DFT results

At the HSE level, a (10-10)-oriented slab of Al3Ga2IrSc3 (with a thickness of about 12 Å, orientation given in the ordered crystal's own axes) shows an electronic DOS in a window of about ±0.2 eV centered on the Fermi energy of 0.383 states/eV per atom. At the PET-OMat-S (machine-learned potential) level, HfLaAs2 [R-3m] shows a G_VRH of 49.87 GPa, an aggregate Young's modulus Y (VRH) of 126.9 GPa, an elastic stiffness constant C11 of 153.5 GPa, an elastic stiffness constant C12 of 49.54 GPa, an elastic stiffness constant C13 of 72.86 GPa and an elastic stiffness constant C33 of 137.4 GPa. At the LDA+SOC level, the WCs2Br6 (111) surface [Fm-3m] (12.2 Å slab) (remark: doubtful: it includes the strain energy of another functional's geometry) shows a surface formation energy of 0.13 J/m^2. At the HSE level, the Ir2Si (010) surface [Pnma] (8.0 Å slab) (remark: doubtful: it includes the strain energy of another functional's geometry) shows a surface formation energy of 2.62 J/m^2. According to r²SCAN, AlAgCo2 [P3m1] has a mean atomic volume of 13.4 Å^3/atom. At the HSE level, Mn substituting for Cu in Ta4CuGa [I422] (1 in 4) shows an electronic DOS in a window of about ±0.4 eV centered on the Fermi energy of 0.542 states/eV per atom. At the r²SCAN level, substitutional magnesium on the titanium site (Mg(Ti)) (next to 4 Ir, 4 Rh and 4 Ti) in Rh2IrTi3 [P4/mmm] (substitution level 1/12) shows a substitutional energy of 0.20 eV. At the DD-r2SCANH level, a neutral vacancy on the phosphorus sublattice (V(P)) (site 1 of 2) in Rb2P3 [Fmmm] (periodic cell with 30 atoms) shows a theoretical energy of the lowest unoccupied state relative to the highest occupied state of 1.382 eV, a net spin magnetisation per cell of 1 μB and a maximum local spin moment of 0.161 μB. At the r2SCAN+SOC level, substitutional gold on the platinum site (Au(Pt)) in PtNb7 [R-3m] (substitution level 1/4) (remark: doubtful: it includes the strain energy of another functional's geometry) shows a substitutional energy of 1.24 eV. According to r²SCAN, the ZnAgGd2 (110) surface [P4/mmm] (10.1 Å slab) has a magnetic moment of 3.89 μB per atom. According to GGA-PBEsol, a neutral tungsten-on-nickel antisite (W(Ni)) (site 3 of 3) in Ni7W [P-6m2] (periodic cell with 24 atoms) (remark: doubtful: the average over energy may be far from the value at the Fermi level itself, and can even change the other way) has an electronic DOS in a window of about ±0.4 eV centered on the Fermi energy of 1.168 states/eV per atom. According to r²SCAN, Ir2Ca5SrO12 [P1] (remark: doubtful) has a harmonic mean of the directional hole effective masses of 3.406 m0.